compound & case & theory & remark & minimum Cl–Mo bond distance to the substrate [Å] & longest adsorbate–surface Cl–Mo bond [Å] & height relative to the topmost heavy atom of the surface before adsorption [Å] \\
\hline
bare Mo(110) & Cl atom (bonded to 3 Mo of the surface; one of 3 alike) of the adsorbed product of the step TiCl2* → TiCl* + Cl* (earlier: TiCl4 dissociates at its bond to Cl, then the fragment gives Cl to the face), coverage 0.89 per nm² & r²SCAN+rVV10 & the product may have lower forms & 2.51 & 2.59 & 2.0 \\